Computed values

Task: estimate the r²SCAN+rVV10 result for BaCuPuSe<sub>3</sub> (Cmcm).
Answer: Pu spin moment magnitude (with SOC) 4.62 Bohr magnetons

Task: estimate the r²SCAN result for Gd2W4O15 (P21/c).
Answer: Gd spin moment magnitude (with SOC) 6.84 Bohr magnetons